PBE gives SnGeSi2O8 (space group Immm) a conduction-band effective mass of 0.29 m_0. PBEsol gives trigonal ZrLi2F6 ((0001) in-plane biaxial strain of -1%) (remark: doubtful) a conduction-band effective mass of 4.41 m_0. PBE+D3(BJ) gives ReSSe (space group P-1) (+1% biaxial strain in the (001) plane) a conduction-band effective mass of 0.69 m_0. PBEsol gives ScGa3O6 (space group Cm) (+3% biaxial strain in the (001) plane, other dimensions held) a conduction-band effective mass of 0.28 m_0. PBE gives GeSi4C5 (space group I-4m2) (remark: doubtful) a conduction-band effective mass of 0.30 m_0. PBEsol predicts that HfSiO4 (space group Cmmm) has a conduction-band effective mass of 0.50 m_0. PBEsol gives TiSi3O8 (space group Cmmm) ((100) in-plane biaxial strain of -2.4%, no out-of-plane cell relaxation) a conduction-band effective mass of 1.69 m_0. optB88-vdW predicts that a 2D form of Sc2SeTe2 (uniaxial strain of +1% in the sheet plane, transverse to the shortest primitive vector) (remark: doubtful) has a conduction-band effective mass of 0.56 m_0. PBEsol gives TiHfSr2O6 (space group Pmm2) ((001) in-plane biaxial strain of +1.5%) a conduction-band effective mass of 1.25 m_0. PBE predicts that ZnCdBeS3 (space group P3m1) has a conduction-band effective mass of 0.20 m_0. PBEsol predicts that GaCaSrSbO6 (space group I-4) has a conduction-band effective mass of 0.33 m_0. PBEsol predicts that LuBiGa2O6 (space group P4/mmm) has a conduction-band effective mass of 0.32 m_0.